Within binary-encounter-Bethe (BEB) theory on G0W0 levels//ωB97X-D3(BJ), gaseous HfCl3(OSiH3) (name: trichloro(siloxo)hafnium) (remark: not checked against measurements) is found to have a σ<sub>ion</sub> (total, electron impact, 100 eV) of 18.8 Å², a σ<sub>ion</sub> (total, electron impact, 200 eV) of 14.6 Å², a σ<sub>ion</sub> (total, electron impact, 500 eV) of 8.48 Å² and a σ<sub>ion</sub> (total, electron impact, 1000 eV) of 5.11 Å².
C on N's site next to Mg on Al's site in wurtzite AlN (space group P63mc) (in its lowest form at each charge) was studied in r²SCAN (remark: the spin is unsure; not checked against measurements), where its algebraically smallest eigenvalue of P<sub>ij</sub>, the elastic dipole tensor, in the 0 charge state (positive if the crystal expands) equals 6.9 eV, its second-largest principal component of the elastic dipole tensor for charge state 0 (positive if the defect expands the lattice) equals 10.5 eV and its highest principal component of the elastic dipole tensor, P<sub>max</sub> (charge state 0, positive for expansion of the host) equals 17.1 eV.
The reaction In-O-H* + Ti(OMe)4 → In-O-Ti(OMe)3* + MeOH (next cycle's ligand exchange; following O-H* + InMe3 → O-InMe2* + CH4 and then O-InMe2* + H2O → O-InMe(OH)* + CH4 and then O-InMe(OH)* + H2O → O-In(OH)2* + CH4; the grafted In is bonded to one O and one OH of the surface) on α-cristobalite SiO<sub>2</sub>(101) surface with 4.9 single silanol groups/nm² (calculated in a cell of 1.63 square nanometers) was studied in r2SCAN+rVV10 (remark: the starting surface has a lower form), where its saddle-point distance R(H···O) of the bond formed in the reaction equals 1.18 Å, its saddle-point distance R(Ti···O) of the bond formed in the reaction equals 1.97 Å, its saddle-point distance R(O···H) of the bond broken in the reaction equals 1.25 Å, its saddle-point distance R(Ti···O) of the bond broken in the reaction equals 2.04 Å and its lower bound on the imaginary frequency of the transition state equals 1033 cm^-1.
gaseous CoCp(CO)(py) (name: carbonyl(cyclopentadienyl)(pyridine)cobalt) was studied in PBE0-D3(BJ)//ωB97X-D3(BJ) (remark: not checked against measurements; a ground state's spin is unsure), where its first vertical ionization energy equals 6.08 eV, its adiabatic ionization energy (AIE) equals 5.55 eV, its electron affinity at the fixed neutral geometry equals 0.31 eV and its adiabatic electron affinity EA_ad equals 0.70 eV.
An N atom (in C12H35HfN4; bonded to H, 2 C and Hf; donating an H bond to O; one of 3 alike) of reacted Hf(NEtMe)4 (turned into C12H35HfN4 (with H3 from the slab, on O)) on TiN(111) with a complete O monolayer at the would-be N positions and 1/3 ML of H bound to O (surface concentration Γ = 0.62 nm⁻²) was studied in PBEsol ΔSCF on r2SCAN+rVV10 geometries (remark: not checked against measurements; an idealized termination; other products may be lower; the hole is probably overscreened in this small cell), where its core-level N 1s binding-energy shift (relative to N bonded to 2 C and Hf in gaseous Hf(NEtMe)4, after adding the adsorbate-free surface's work function) equals 1.48 eV.
hydrogen interstitial (H_i) in amorphous In-W oxide with In:W = 14:1 was studied in HSE06 (relaxed in HSE06) + transition-state theory with r2SCAN prefactors (remark: a learned potential made the glass; the activation energy is too high, to judge by measurements on In-Ga-Zn oxides), where its standard deviation over samples of E<sub>a</sub> for defect diffusion, charge state +1, T from 100 to 400 °C equals 0.19 eV.
Within LAK on r2SCAN geometries, an O atom (bonded to 2 In and 1 Ga; to 2 In and 2 Ga without the defect; 2.08 Å from the defect) at an O vacancy with one H 2.6 Å away (charge -1; as H on metal; the missing O was bonded to 2 In and 1 Ga; the metals nearest to the vacant site are In at 1.4 Å, In at 1.9 Å, Ga at 2.2 Å, In at 3.4 Å and In at 3.4 Å) in non-crystalline In-Ga oxide of metal composition In:Ga = 2:1 (remark: such values missed their lab check; a learned potential made the glass; metals trap two of the electrons, and in HSE06 such forms are almost never as stable as charge +1) is found to have an electric quadrupole coupling constant C_Q of the O-17 nucleus of 4.25 MHz.
Ti on As's site in α-As2Te3 (space group C2/m) (on the 4i site with 6 Te neighbours at a mean 2.87 Å, in the growth that favours it most, with chemical potentials relative to the elements of -2.48 eV for Ti and 0 eV for As) was studied in r2SCAN+rVV10 with HSE06 band edges (remark: not checked against measurements), where its defect formation energy at the valence band maximum (q = +1) equals -0.06 eV, its defect formation energy at the valence band maximum (q = 0) equals 0.54 eV and its formation energy with the Fermi level at midgap equals 0.32 eV.
gaseous Hf(MeCp)2(OMe) (name: methoxobis(methylcyclopentadienyl)hafnium) was studied in binary-encounter-Bethe (BEB) theory on G0W0 levels//ωB97X-D3(BJ) (remark: not checked against measurements), where its maximum total electron-impact ionization cross section equals 41.4 Å² and its electron energy at the ionization cross section maximum equals 70 eV.
a regular Si-O bond in the near-interface region of SiO<sub>2</sub> on the (1-100) surface of GaN (1.3 Å into the amorphous SiO2 from interface 1, total charge 0, reaction: among the atoms of Si-O + a free H atom, a step that forms O-H) was studied in HSE06 (remark: one path at one site in one model; a more direct path may be much lower; not checked against measurements), where its energy of the transition state relative to the neutral site alone and a free H atom equals 1.24 eV.
Within HSE06, Pb_W in free-standing monolayer 2H-WSe<sub>2</sub> (remark: a lower bound, as the guest's own compounds aren't counted; not checked against measurements) is found to have a formation energy of the neutral defect under W-rich conditions, with μ_Pb referenced to fcc Pb of 5.75 eV and a formation energy of the neutral defect under Se-rich conditions, with μ_Pb referenced to fcc Pb of 3.80 eV.
the reaction cyclo[CH(CH2CH3)CH2CH2CH2CH2]* → cyclo[C(CH2CH3)CH2CH2CH2CH2]* + H* on Co/Si-terminated CoSi2(110) was studied in harmonic transition-state theory on r2SCAN+rVV10//rev-vdW-DF2 (remark: the same calculation in rev-vdW-DF2 missed its lab check on barriers), where its log10 k<sub>f</sub>(200 °C) in s⁻¹ equals 0.0, its log10 k<sub>f</sub>(300 °C) in s⁻¹ equals 2.2, its log10 k<sub>f</sub>(400 °C) in s⁻¹ equals 3.8, its log10 of the reverse rate coefficient in s⁻¹ per surface site at 300 °C, for unit coverages of the reacting species equals 5.0 and its log10 of the probability of reaction per surface impingement from the gas at 300 °C equals -8.3.
Within r²SCAN, Be on Ga's site next to S on N's site in wurtzite GaN (space group P63mc) (charge 0, Cs symmetry, local vibrational mode: the highest of 5, in a phonon gap) is found to have a fractional contribution of the defect's beryllium atom to the kinetic energy of the mode of 0.29, a kinetic energy distribution (KED) fraction for the more strongly contributing of 2 N atoms located 1.75 Å from the defect Be of 0.24, a proportion of the vibrational mode's kinetic energy carried by an N neighbour 1.75 Å away from the Be of the defect (lesser share of 2 such neighbours) of 0.23, a modal KE fraction (S neighbour, 2.14 Å from defect Be) of 0.03, a modal KE fraction (N neighbour, 1.76 Å from defect Be) of 0.02 and a tilt of the defect Be atom's oscillation direction away from the c-axis of 90 °.
AlAs (F-43m) with Cd on 1.56% of the Al sites (3.4×10²⁰ cm⁻³) (periodic array of neutral dopants, at the undoped r2SCAN lattice, no spin-orbit coupling) was studied in LAK on r2SCAN geometries (remark: not checked against measurements; its carriers are neither clearly free nor bound; the valence band edge is ill-defined), where its dopant-induced energy shift of the lowest-lying state split from the valence-band edge equals -0.188 eV, its share of the valence-band-edge spectral weight in the lowest split level equals 31 %, its valence band edge shift due to doping (second split component from the bottom) equals 0.133 eV and its Bloch spectral weight of the second level of the split VBM in order of increasing energy equals 68 %.
Within binary-encounter-Bethe (BEB) theory on G0W0 levels//ωB97X-D3(BJ), gaseous Ge(O)H (name: hydridooxogermanium) (remark: not checked against measurements) is found to have a σ<sub>ion</sub> (total, electron impact, 70 eV) of 5.63 Å², a σ<sub>ion</sub> (total, electron impact, 100 eV) of 5.44 Å², a σ<sub>ion</sub> (total, electron impact, 200 eV) of 4.29 Å², a σ<sub>ion</sub> (total, electron impact, 500 eV) of 2.51 Å² and a σ<sub>ion</sub> (total, electron impact, 1000 eV) of 1.52 Å².
Within transition-state theory on RPBE//r2SCAN+rVV10, the reaction OH* + H2O2 → OOH* + H2O (surface group's replacement) on hydroxylated rutile SnO<sub>2</sub>(110) with terminal OH at 4.7 nm⁻² and bridging OH at 4.7 nm⁻² (cell cross-section 1.29 nm² parallel to the surface) (remark: not checked against measurements; a lower path may exist; sensitive to the slab's thickness) is found to have a log10 of the gas-surface reaction rate in s⁻¹ per free site at a reactant gas pressure of 1 Torr and 100 °C of -14.4, a log10 of the gas-surface reaction rate in s⁻¹ per free site at a reactant gas pressure of 1 Torr and 200 °C of -11.1, a log10 of the gas-surface reaction rate in s⁻¹ per free site at a reactant gas pressure of 1 Torr and 300 °C of -9.0 and a log10 of the gas-surface reaction rate in s⁻¹ per free site at a reactant gas pressure of 1 Torr and 400 °C of -7.5.